DFT results

weberite-type Sm3NbO7 in C2221, no. 20 by HSE06 hybrid DFT (remark: 4f levels left out) → calculated smallest direct gap 4.61 eV
α-Ca(BH4)2 in Fddd, no. 70 by r2SCAN meta-GGA → crystal density 1.11 g cm⁻³, ΔE vs. competing phases -115 meV/atom, cohesive energy of the solid 3.42 eV/atom [expt.: Ca(BH4)2 (phase not stated): density 1.069 g/cm³]
TlOCl in Pmmn, no. 59, start: r²SCAN by G0W0@r2SCAN → minimum over k of Ec(k) − Ev(k) in r2SCAN-based G0W0 1.92 eV, G₀W₀/r²SCAN gap difference Eg(direct) − Eg(fundamental) 0.31 eV
PaNi2 in Fd-3m, no. 227 by PBEsol, at 300 K with vibrations → atomic volume at 300 K with phonon contributions (PBEsol) 14.59 Å^3/atom